Calculated properties

formula, space group, functional, result
triclinic WNb₁₁Ga₃MnO₃₆ (1 -1 0), P1, r2SCAN meta-GGA, surface energy 0.68 J/m²
tetragonal PbTaTi, P4/nmm, r2SCAN meta-GGA, volume 22.0 Å³ per atom